First-principles data

[HSE06 on r²SCAN geometries] amorphous In-Ga-Zn-O (In:Ga:Zn = 3:2:1), O atom (bonded to 2 In and 1 Ga; 3.30 Å from the defect) at an O vacancy holding two H (charge 0; as two H on metals; the missing O was bonded to 1 In, 1 Ga and 1 Zn; nearest metals Ga at 1.8 Å, Zn at 1.9 Å, In at 2.2 Å, Ga at 3.2 Å and Ga at 3.5 Å) (remark: such values missed their lab check; a learned potential made the glass; the sign means little, as η is near 1): quadrupole coupling C_Q of ¹⁷O = -4.33 MHz
[LAK on r²SCAN geometries] amorphous In-Zn-O with In:Zn = 1:5, O atom (bonded to 1 In and 3 Zn; 2.42 Å from the defect) at an O vacancy (charge +2; the missing O was bonded to 1 In and 3 Zn; nearest metals Zn at 2.0 Å, Zn at 2.2 Å, Zn at 2.5 Å, In at 2.6 Å and In at 3.3 Å) (remark: such values missed their lab check; a learned potential made the glass): quadrupole coupling C_Q of ¹⁷O = -1.95 MHz